{"compound": "monoclinic ordered Hf₀.₇₅Ti₀.₂₅SSe", "space_group": "Pm, #6", "system": "nanosheet, 1 layer", "method": "rVV10", "directionally averaged hole effective mass (harmonic mean) [mₑ]": 0.192}
{"compound": "Ca2MnBr6", "space_group": "C2/m", "system": "sheet, 1 layer", "method": "DFT (LDA)", "directionally averaged hole effective mass (harmonic mean) [mₑ]": 1.219, "highest spin moment of any atom [μB]": 4.325}